crystal; space group; system; method; remark; Eb,n (classical, CC diagram, q = +4 before capture) [eV]
IGZO; P2/m; Re-on-Ga substitution, with its cations ordered, net spin 0 μB at charge +4 and 1 μB at charge +3; HSE06 hybrid DFT; "from an extrapolated curve; such barriers missed their lab check, and real ones can be far lower"; 0.54